First-principles data

Compound, Theory, Remark, Result
L12 InMg3, HSE06, not checked against measurements, ballistic conductance per area (across the (001) plane) 0.792 ×10¹⁵ S/m²; ballistic conductance per area (across the (110) plane) 0.810 ×10¹⁵ S/m²; ballistic conductance per area (across the (111) plane) 0.801 ×10¹⁵ S/m²; ballistic conductance per area (mean over all planes) 0.804 ×10¹⁵ S/m²
(33-61) twin boundary in TaN of WC structure type, GGA-PBEsol, not checked against measurements; the cut leaves faces that lie above the crystal's plain ones, work of separation 4.55 J/m²